When CaAu3Ge (calcium gold germanide) (P4/nmm) is calculated with r²SCAN (remark: metallic, and in good metals electrons carry most of the heat), the B/G is 4.14, the longitudinal acoustic velocity is 3.20 km/s, the shear sound velocity is 1.37 km/s, the mean sound speed is 1.55 km/s, the ΘD is 167 K and the κ_min is 0.43 W/m·K.

When intermetallic TiFeIr4Zn2 (P4/mmm) is calculated with r²SCAN, the Ti atomic magnetic moment μ(Ti) is -0.10 μ_B, the Fe atomic magnetic moment μ(Fe) is 3.41 μ_B and the Ir atomic magnetic moment μ(Ir) is 0.27 μ_B.